First-principles data

## monoclinic (P21/c) HfO2 with uncompensated vacancies on 3.12% of the O sites, clamped to the polar phase's (001) plane at +2% biaxial strain, in its own lowest orientation, Hf32O62 cell
r2SCAN results
remark: not checked against measurements
minimum pseudocubic lattice parameter: 5.121 Å
intermediate pseudocubic lattice parameter: 5.128 Å
long-axis lattice parameter of the pseudocubic cell: 5.350 Å

## hydroxyl-covered (0001) face of alpha-Al<sub>2</sub>O<sub>3</sub> with 15.3 bridged OH groups/nm², band of the bend of OH bonded to two Al and Hf (mixed with the bend of OH bonded to two Al; the 2nd highest in wavenumber of 3 such; 2 modes per cell) at the reacting site after the step O-H* + Hf(OMe)4 → O-Hf(OMe)3* + MeOH, 1.4 nm² per periodic cell
r2SCAN+rVV10 results
remark: not checked against measurements; the product may have lower forms
per-cell infrared absorption intensity for light polarized normal to the surface: 58 km/mol

## aqueous-phase reaction between H<sub>2</sub>O<sub>2</sub> and Si(OH)<sub>3</sub>(SiH<sub>2</sub>OH) forming H<sub>2</sub>O and Si(OH)<sub>3</sub>(OSiH<sub>2</sub>OH), 1 molar in pure water, molecules treated as undissociated, explicit solvent omitted
LC-ωPBE-D3(BJ)/SMD//B3LYP-D4 results
remark: checked against only a few measurements
ΔG at 25 °C: -570.2 kJ mol⁻¹

## substitutional Sr on the Al site at the 180° domain wall lying in the (10-10) plane of wurtzite AlN, IDB* zigzag wall, q = -1, 93 Å² of wall per defect
r2SCAN+rVV10 results
remark: not checked against measurements; uncorrected for its images' field, which can attract the wall
magnitude of the energy change of the defect from one domain to the other: 0.000 eV

## wurtzite AlN in P63mc, B on Al's site next to C on N's site, in its lowest form at each charge
DD-r2SCAN results
remark: not checked against measurements
relaxation volume in charge state -1 with the Fermi level at the valence band maximum: -5.5 Å3
relaxation volume at charge -1, Fermi level at the bottom of the conduction band: -12.5 Å3
slope of defect formation energy vs. (001) biaxial tensile strain, charge state -1, Fermi level at VBM: -3 meV/%
dE_f/dε for uniaxial stress ∥ [100] (ε > 0 in tension, q = -1, E<sub>F</sub> = E<sub>VBM</sub>, min. over orientations): -5 meV/%
maximum strain derivative of the defect formation energy over orientations, uniaxial tension along [100], charge state -1, Fermi level at the VBM: 6 meV/%

## gas-phase dissociative electron attachment e⁻ + Cu(acac)(CNMe) → Cu(CNMe) + acac⁻, CNMe: methyl isocyanide, acac: acetylacetonato
B2GP-PLYP-D3(BJ)//ωB97X-D3(BJ) results
remark: not checked against measurements
E<sub>th</sub> (thermochemical, 0 K): 1.86 eV

## clean molybdenum (110) surface, reaction BuNH2 → C4H10N* + H* (by C-H scission; BuNH2 = butylamine), in-plane cell area 1.12 nm²
rev-vdW-DF2//r2SCAN+rVV10 results
remark: r2SCAN+rVV10 missed its lab check on barriers
surface reaction barrier starting from the adsorbed state: 0.61 eV
ΔE‡ relative to the separated reactants: -0.89 eV

## aqueous half-reaction [TiCl2(H2O)4]²⁺ + e⁻ ⇌ [TiCl2(H2O)4]⁺
PBE0-D3(BJ)/SMD//B3LYP-D4 with no outer waters and a literature proton hydration energy results
remark: the same calculation in ωB97M-V/SMD missed its lab check; the method's mean absolute error on like measurements is 0.38 V
standard reduction potential E° versus the standard hydrogen electrode: 1.28 V